First-principles data

formula  space group  theory  result  experiment
tetragonal lithium aluminum nitride Li₃AlN₂  I4̄2d  GGA-PBE  ρ 2.34 g/cm^3; ΔE vs. competing phases 45 meV/atom; cohesive energy (E_coh) 3.93 eV per atom  Li3AlN2 (antifluorite type, Ia-3): density 2.33 g/cm³
orthorhombic radium barium iron oxide RaBaFe₂O₅  Immm  r²SCAN  V/N 14.8 Å³/atom  -
rhombohedral BaCd(CO₃)₂  R3̄c  r²SCAN  ε_elec from r2SCAN 2.83  -
rhombohedral thallium samarium selenide TlSmSe₂  R3̄m  GGA-PBE  formation energy from the elements -1.39 eV per atom  -
orthorhombic Mg₂Mn₂AsBr₅  Cmmm  r²SCAN+U+rVV10  computed direct band gap 1.84 eV  -
rhombohedral tungsten nickel silicide W₂Ni₃Si  R3̄m  GGA-PBE  net magnetization 0.00 μB per atom  -
PuF4  Fmm2  r²SCAN  net magnetization 0.80 μB per atom  -
triclinic (PHICl)(PHI₂)  P1  optB86b-vdW  net magnetization 0.00 μB per atom  -
RbMnCrS2  I-4m2  r²SCAN  formation energy from the elements -1.10 eV per atom  -
hexagonal intermetallic URhAl  P6̄2m  r²SCAN  ρ 10.77 g/cm^3; ΔE vs. competing phases 85 meV/atom; cohesive energy (E_coh) 5.53 eV per atom; D(EF) 0.77 per eV per atom  -
rhombohedral iron oxide Fe₂O₃  R3̄m  r²SCAN+U  ρ 4.84 g/cm^3  Fe2O3 (trigonal, R-3c): density 5240 kg/m³ (293 K)
AlBO3  C2/c  GGA-PBE  elastic shear modulus 169 GPa; Young's modulus (Y) 410 GPa  -